Calculated properties

Formula	Symmetry	System	Theory	Result
tantalum nitride	#189	-	rev-vdW-DF2	DOS near E_F (about ±0.2 eV) 0.095 states/eV per atom
MgCu2Al3	P4/mmm	-	r2SCAN	DOS near E_F (about ±0.2 eV) 0.281 states/eV per atom; direction-averaged ω_p 7.491 eV; in-plane Drude plasma frequency 7.846 eV; ħω_p,c 6.726 eV; product of resistivity and electron mean free path, averaged over directions 9.855 10⁻¹⁶ Ω m²; ρλ figure of merit for basal-plane transport 9.057 10⁻¹⁶ Ω m²
YNi2Ge	#166	-	BLYP	DOS near E_F (about ±0.2 eV) 0.663 states/eV per atom; mean magnitude of the group velocity on the Fermi surface 4.870 10⁵ m/s
TaWS3Te	#156	-	r2SCAN+D3(BJ)	DOS near E_F (about ±0.2 eV) 0.426 states/eV per atom
PtIn4	#221	constrained to the CoIn4 lattice	PBEsol	DOS near E_F (about ±0.2 eV) 0.434 states/eV per atom; direction-averaged ω_p 6.260 eV; product of resistivity and electron mean free path, averaged over directions 11.84 10⁻¹⁶ Ω m²
Zr4GaO2S	#187	-	r2SCAN	DOS near E_F (about ±0.2 eV) 0.502 states/eV per atom
ScTiCuGa	#99	-	OFR2	DOS near E_F (about ±0.2 eV) 0.936 states/eV per atom; mean magnitude of the group velocity on the Fermi surface 1.798 10⁵ m/s
TaRuN2	#51	-	r2SCAN	DOS near E_F (about ±0.2 eV) 0.526 states/eV per atom
ScMoB2	#38	-	r2SCAN+D3(BJ)	DOS near E_F (about ±0.2 eV) 0.349 states/eV per atom; mean magnitude of the group velocity on the Fermi surface 4.639 10⁵ m/s; direction-averaged ω_p 4.523 eV; product of resistivity and electron mean free path, averaged over directions 12.63 10⁻¹⁶ Ω m²
In2Al2PSb3	#160	-	HSE06	DOS near E_F (about ±0.2 eV) 0.022 states/eV per atom
MoPt4	I4/m	+0.5% biaxial strain in the (001) plane	mBEEF	DOS near E_F (about ±0.2 eV) 0.878 states/eV per atom; strain-induced change in total energy 0.852 meV per atom; average in-plane normal stress (+ tensile, − compressive) 2.013 GPa
TaNbV3	#8	12 GPa	r2SCAN+SOC	DOS near E_F (about ±0.2 eV) 1.373 states/eV per atom